{"formula": "a free-standing (101) film of 6 cation layers cut from tetragonal (P42/nmc) ZrO2", "case": "indexed on a 3.6 × 3.6 × 5.2 Å cell, with 2 H2O taken up on each face, doped with 1 Ti for Zr per 45 Å² cell, dopants in the outermost cation layer", "xc": "PBEsol on r2SCAN+rVV10 geometries", "remark": "not checked against measurements; sensitive to the arrangement of H", "dopant-induced shift in the vacuum-level step ΔE_vac (dopant side minus far side) [eV]": 0.23}
{"formula": "monoclinic HfO2", "sg": "P21/c", "case": "C on O's site next to Sn on Hf's site, on the O site with 4 Hf neighbours at a mean 2.20 Å, net spin 2 μB at charge 0 and 1 μB at charge -1, in a metastable form at charge 0", "xc": "r2SCAN", "remark": "one charge is never the lowest (negative U); such barriers missed their lab check, and real ones can be far lower", "classical electron capture barrier at charge 0 from the configuration coordinate diagram [eV]": 0.87, "Marcus barrier for electron capture in charge state 0 [eV]": 0.88}
{"formula": "sphalerite-type cadmium telluride", "case": "Te vacancy defect neighboring a Cd vacancy defect, ground-state configuration in each charge state", "xc": "r2SCAN", "remark": "not checked against measurements", "lowest principal elastic dipole moment at charge 0 (positive sign: defect expands the lattice) [eV]": -1.9, "P_2 (q = 0), elastic dipole tensor eigenvalue with P_1 ≤ P_2 ≤ P_3 (positive for expansion) [eV]": -0.7, "P_1 in the 0 charge state (elastic dipole principal values ordered P_1 ≥ P_2 ≥ P_3, positive for dilatation of the crystal) [eV]": -0.7}
{"formula": "gas-phase ligand exchange Pt(CH3)3Cp + Zn(C2H5)2 → Pt(C2H5)(CH3)2Cp + Zn(C2H5)(CH3)", "xc": "ωB97M-V on a saddle from the learned potential OrbMol-v2", "remark": "not checked against measurements; DFT didn't confirm this saddle", "E_el(TS) − E_el(separated reactants) for singlet step 1 of 2 [kJ mol⁻¹]": 151.2}
{"formula": "(10-10) face of beta-Si3N4 carrying 4.5 NH2 and 4.5 NH groups per square nanometer", "case": "etch step (*N)3SiF + HF(g) + NH3(g) → (*N)2SiF2 + *NH + NH3(g) (HF breaking the Si-N back bond, with NH3 as the proton's relay), simulation box with 1.32 nm² in-plane area", "xc": "RPBE//r2SCAN+rVV10", "remark": "not checked against measurements; a better way to the gas may need less", "desorption energy of the gas-phase product [eV]": 0.06}
{"formula": "antipolar orthorhombic (Pbca) Hf0.5Zr0.5O2 with Ho on 12.5% of the cation sites and compensating vacancies on 3.12% of the O sites", "case": "stress-free, one quasi-random Hf14Zr14Ho4O62 cell", "xc": "r2SCAN+rVV10", "Q_Bader(Ho), mean [e]": 2.21, "Q_Bader(Hf), mean [e]": 2.72, "Q_Bader(Zr), mean [e]": 2.68, "Q_Bader(O), mean [e]": -1.36}
{"formula": "α-quartz SiO2", "sg": "P3221", "case": "N on O's site next to interstitial F, net spin 1 μB at charge +1 and 0 μB at charge 0", "xc": "HSE06", "remark": "such values missed their lab check", "PL FWHM (0 K, electron capture, initial charge +1) [eV]": 0.77}
{"formula": "monoclinic zirconia", "sg": "#14", "case": "As substitutional on O, O site, CN = 3 (Zr), d_avg = 2.09 Å, M = 1 μB (q = +2), 0 μB (q = +1)", "xc": "r2SCAN", "remark": "it has rearranged away from the named sites; one charge is never the lowest (negative U); this method missed its lab check", "(2+/+) CTL above the VBM [eV]": 2.06, "(2+/+) CTL below the CBM [eV]": 2.09}
{"formula": "wurtzite gallium nitride", "case": "Hg substitutional on Ga, charge -1, atom: N with 3 Ga at 1.89 to 1.90 Å and 1 Hg at 2.23 Å, 2.2 Å from the defect", "xc": "HSE06 ΔSCF on r2SCAN geometries", "remark": "such values missed their lab check", "N 1s core-level shift relative to the perfect crystal [eV]": -1.02}
{"formula": "adsorbed CH3CH on Al/Ru-terminated RuAl(110)", "xc": "rev-vdW-DF2", "remark": "some starts fell apart, so it may be short-lived", "minimum bond length from adsorbed-species carbon to surface ruthenium [Å]": 2.06, "minimum bond length from adsorbed-species carbon to surface aluminum [Å]": 2.21, "minimum bond length from adsorbed-species hydrogen to surface ruthenium [Å]": 1.88, "d_max(C-H) within the adsorbate [Å]": 1.20, "C-C bond length of the adsorbed species [Å]": 1.50}
{"formula": "reaction Al(C2H5)3* → Al(C2H5)2* + C2H5* on Al-terminated θ-CuAl2(001) precovered with 1.1 iPr-amd per nm²", "case": "1.83 nm² cell, iPr-amd: N,N'-diisopropylacetamidinate", "xc": "rev-vdW-DF2", "remark": "this method missed its lab check on clean surfaces' barriers; no saddle was found on the path", "highest energy on the proposed pathway, relative to the vapour-phase reactant [eV]": -1.06}
{"formula": "clean Rh(111)", "case": "band of the C-C stretch of CH3 bonded to C (2 modes per cell) at the reacting site after the step ZnEt2 → ZnEt* + Et*, computational cell 1.0 nm² in area", "xc": "r2SCAN+rVV10", "remark": "not checked against measurements; the product may have lower forms", "surface-normal component of the infrared intensity per cell [km/mol]": 5.1}